According to r²SCAN+rVV10//rev-vdW-DF2, O2 adsorbed on Rh(111) with a precoverage of 9.9 CO nm⁻² (1.01 nm² cell) (remark: the same calculation in rev-vdW-DF2 missed its lab check on clean surfaces; an adsorbed state may be short-lived; the slab's lower magnetic state isn't used) has a change in adsorption energy from the clean surface (positive if weaker) of 0.62 eV.
At the RPBE//rev-vdW-DF2 level, chd adsorbed on Ru(0001) precovered with 1.3 PhEt per nm² (1.59 nm² cell, PhEt: ethylbenzene, chd: 1,3-cyclohexadiene) (remark: the same calculation in rev-vdW-DF2 missed its lab check on clean surfaces; the clean surface's cell may differ in width) shows a change in adsorption energy from the clean surface (positive if weaker) of 0.82 eV.
According to optB88-vdW//rev-vdW-DF2, SiH3SiH2 adsorbed on Si-terminated Mo3Si(110) precovered with 3.7 PF3 per nm² (1.35 nm² cell) (remark: the same calculation in rev-vdW-DF2 missed its lab check on clean surfaces; the layer rearranges into a higher form than its reference, and a lower one may exist; an adsorbate has partly split) has a change in adsorption energy from the clean surface (positive if weaker) of 0.69 eV.
According to optB88-vdW//rev-vdW-DF2, (CH3)2NNH2 adsorbed on Mo(110) with a precoverage of 10.7 NH nm⁻² (1.12 nm² cell) (remark: the same calculation in rev-vdW-DF2 missed its lab check on clean surfaces; it binds differently on the clean surface) has a change in adsorption energy from the clean surface (positive if weaker) of 1.08 eV.